DFT results

When a neutral Al-on-As antisite (site 1 of 4) in GaAl6As7 in I-4m2 (28-atom cell) is calculated with DFT (LDA) (remark: doubtful), the total spin magnetic moment of the cell is 0.486 μB and the largest local magnetic moment (spin contribution) is 0.157 μB. When vanadium replacing Si in wurtz-stannite Cu₂HgSiS₄ (substituted fraction x = 1/4) is calculated with r²SCAN+D3(BJ), the total spin magnetic moment of the cell is 1 μB and the largest local magnetic moment (spin contribution) is 1.083 μB. When a neutral Ga vacancy (V_Ga) in triclinic HgGaAlS₃Se in P1 (35-atom supercell) is calculated with r²SCAN+rVV10, the total spin magnetic moment of the cell is 1 μB and the largest local magnetic moment (spin contribution) is 0.392 μB. We ran r²SCAN+rVV10 on Ga substituting for V in YVO4 in I41/amd (1 in 8) and found that its total spin magnetic moment of the cell is 2 μB and its largest local magnetic moment (spin contribution) is 0.376 μB. We ran DFT (PBEsol) on a neutral At vacancy (V_At) (site 3 of 4) in monoclinic CdAt₃ in C2 (32-atom supercell) and found that its total spin magnetic moment of the cell is 1 μB and its largest local magnetic moment (spin contribution) is 0.133 μB. We ran hybrid DFT (HSE06) on Cr substituting for Ti in rhombohedral BaTiO3 in R3m (7.14% Cr) and found that its total spin magnetic moment of the cell is 2 μB and its largest local magnetic moment (spin contribution) is 1.966 μB. We ran r²SCAN+D3(BJ) on As substituting for S (site 5 of 6) in Cd2ZnS3 in Cm (1 in 18) and found that its total spin magnetic moment of the cell is 1 μB and its largest local magnetic moment (spin contribution) is 0.319 μB. When a neutral Mo vacancy (V_Mo) (next to 3 S and 3 Se) in trigonal Mo₂SSe₂Te in P3m1 (24-atom supercell) is calculated with rSCAN (remark: doubtful: the moment doesn't fit the electron count, so bands are partly filled on this k-mesh), the total spin magnetic moment of the cell is 1.873 μB and the largest local magnetic moment (spin contribution) is 0.343 μB. We ran DFT (r2SCAN) on Co replacing Ag (Co_Ag) in monoclinic NaY₂AgSe₄ in P2/m (substituted fraction x = 1/4) and found that its total spin magnetic moment of the cell is 2 μB and its largest local magnetic moment (spin contribution) is 1.917 μB. When a neutral Sn-on-Te antisite defect (Sn_Te) (5-fold site) in monoclinic Cs₂PbSn₂Te₄ in C2/m (27-atom supercell) is calculated with DFT (PBEsol) (remark: doubtful: the moment doesn't fit the electron count, so bands are partly filled on this k-mesh), the total spin magnetic moment of the cell is 1.5 μB and the largest local magnetic moment (spin contribution) is 0.329 μB. When a neutral Zn vacancy in Ba2ZnS3 in Pnma (48-atom cell) is calculated with DFT (r2SCAN), the total spin magnetic moment of the cell is 1.994 μB and the largest local magnetic moment (spin contribution) is 0.505 μB. When As substituting for Se (3-fold site) in Sr2GeSe4 in Ama2 (1 in 16) is calculated with PBEsol+D3, the total spin magnetic moment of the cell is 1 μB and the largest local magnetic moment (spin contribution) is 0.626 μB. We ran WC on Zr replacing Mg (Zr_Mg) in chalcopyrite MgSiP₂ (substituted fraction x = 1/10) and found that its total spin magnetic moment of the cell is 1.926 μB and its largest local magnetic moment (spin contribution) is 0.976 μB. When a neutral La vacancy (site 1 of 2) in La3FeAl2O9 in P-3m1 (45-atom cell) is calculated with WC, the total spin magnetic moment of the cell is 6 μB and the largest local magnetic moment (spin contribution) is 1.639 μB. We ran rVV10 on Te replacing I (Te_I) in rhombohedral PbBrI in R3̄m (substituted fraction x = 1/8) and found that its total spin magnetic moment of the cell is 0.979 μB and its largest local magnetic moment (spin contribution) is 0.345 μB. When a neutral In vacancy in Li2InAlSe4 in I-42m (40-atom cell) is calculated with AK13, the total spin magnetic moment of the cell is 1 μB and the largest local magnetic moment (spin contribution) is 0.293 μB. When Sb replacing S (Sb_S) (site 2 of 3) in monoclinic CaPS₃ in P2₁/c (substituted fraction x = 1/24) is calculated with DFT (LDA), the total spin magnetic moment of the cell is 1 μB. When a neutral Sc-on-In antisite (site 2 of 2) in RbScIn2Cl6 in R3 (40-atom cell) is calculated with DFT (r2SCAN), the total spin magnetic moment of the cell is 1.997 μB and the largest local magnetic moment (spin contribution) is 0.565 μB. When a neutral Ti interstitial (Tiᵢ) in cubic ZnTiF₆ in Fm3̄m (32-atom supercell) is calculated with PBEsol+SOC, the total spin magnetic moment of the cell is 3.998 μB, the largest local magnetic moment (spin contribution) is 1.628 μB and the maximum absolute m_orb over all atomic sites is 0.098 μB. When Cl replacing O (Cl_O) (5-fold site) in 6H hexagonal perovskite Ba₃SrTa₂O₉ (substituted fraction x = 1/18) is calculated with BLYP (remark: doubtful), the total spin magnetic moment of the cell is 0.001 μB and the largest local magnetic moment (spin contribution) is 0.000 μB. We ran DFT (LDA) on Ta substituting for Ca in CaAl2O4 in P21/m (1 in 4) and found that its total spin magnetic moment of the cell is 1 μB and its largest local magnetic moment (spin contribution) is 0.745 μB. When the neutral F interstitial (Fᵢ) in tetragonal NaGaGeO₄ in I4̄ (35-atom supercell) is calculated with PBEsol+D3, the total spin magnetic moment of the cell is 1 μB and the largest local magnetic moment (spin contribution) is 0.392 μB. When Cr replacing Cd (Cr_Cd) in tetragonal CdIn₂O₄ in I4₁/amd (substituted fraction x = 1/4) is calculated with r²SCAN+rVV10 (remark: doubtful: the moment doesn't fit the electron count, so bands are partly filled on this k-mesh), the total spin magnetic moment of the cell is 3.778 μB and the largest local magnetic moment (spin contribution) is 3.138 μB. We ran DFT (LDA) on vanadium replacing S in rhombohedral GaS in R3̄m (dopant: V, 12.5%) and found that its total spin magnetic moment of the cell is 0.968 μB and its largest local magnetic moment (spin contribution) is 0.848 μB.